G0W0 from r2SCAN (with r2SCAN's spin-orbit coupling added) run on In2Si2O7 (No. 12) finished: computed ΔEg (direct minus fundamental, SOC-corrected G0W0) = 0.07 eV
G0W0 from r2SCAN (with r2SCAN's spin-orbit coupling added) run on grumiplucite (Bi2HgS4) finished: computed ΔEg (direct minus fundamental, SOC-corrected G0W0) = 0.00 eV
G0W0 from r2SCAN (with r2SCAN's spin-orbit coupling added) run on InAsS4 (No. 82) finished: computed ΔEg (direct minus fundamental, SOC-corrected G0W0) = 0.25 eV
G0W0 from r2SCAN (with r2SCAN's spin-orbit coupling added) run on BaSiN2 (No. 64) finished: computed ΔEg (direct minus fundamental, SOC-corrected G0W0) = 0.15 eV
G0W0 from r2SCAN (with r2SCAN's spin-orbit coupling added) run on Ag2Al2SeS3 (No. 5) finished: computed ΔEg (direct minus fundamental, SOC-corrected G0W0) = 0.00 eV
G0W0 from r2SCAN (with r2SCAN's spin-orbit coupling added) run on AgCd2GaSe2S2 (No. 8) finished: computed ΔEg (direct minus fundamental, SOC-corrected G0W0) = 0.00 eV
G0W0 from r2SCAN (with r2SCAN's spin-orbit coupling added) run on Sr3Al2O6 (No. 139) finished: computed ΔEg (direct minus fundamental, SOC-corrected G0W0) = 0.20 eV
G0W0 from r2SCAN run on orthorhombic CaTiO3 (No. 62) finished: computed ΔEg (direct minus fundamental, SOC-corrected G0W0) = 0.00 eV